Computed values

Q: What does hybrid DFT (HSE06) give for trigonal Al5GaN3As3 [P3m1, trigonal]?
A: The N(E) within ~0.4 eV of EF is 0.047 states/eV per atom.

Q: What does HISS give for orthorhombic Al2ZrZn3Ir6 [Immm, orthorhombic] ((100) in-plane biaxial strain of +1.5%)?
A: The N(E) within ~0.4 eV of EF is 0.163 states/eV per atom, the energy relative to the unstrained structure is 8.746 meV/atom and the average in-plane stress (tensile positive) is 6.458 GPa.

Task: estimate the vdW-DF-C09 result for orthorhombic TiHf2Sc6Mg3 [Cmmm, orthorhombic].
Answer: N(E) within ~0.4 eV of EF 1.091 states/eV per atom

Task: estimate the vdW-DF-C09 result for tetragonal TaZr3Si4Te4 [I4mm, tetragonal].
Answer: N(E) within ~0.4 eV of EF 0.299 states/eV per atom

Q: What does DFT (LDA) give for La3Bi6SbAs2 [C2/m]?
A: The N(E) within ~0.4 eV of EF is 0.555 states/eV per atom.

Task: estimate the BEEF-vdW result for monoclinic Ge2SSe3 [C2/m, monoclinic].
Answer: N(E) within ~0.4 eV of EF 0.254 states/eV per atom

Task: estimate the DFT (PBEsol) result for triclinic Bi6Sn4AuAg [P1, triclinic].
Answer: N(E) within ~0.4 eV of EF 0.249 states/eV per atom, highest phonon frequency at q = 0 for the cell used in the calculation 150.6 1/cm and formation energy referenced to the Cc phases of AgSn2Bi3 and AuSn2Bi3 0.236 meV/atom

Task: estimate the rev-vdW-DF2 result for tetragonal Ru4Ca2Sr2SiGe3 [I4mm, tetragonal] ((001) in-plane biaxial strain of +2.4%).
Answer: N(E) within ~0.4 eV of EF 0.406 states/eV per atom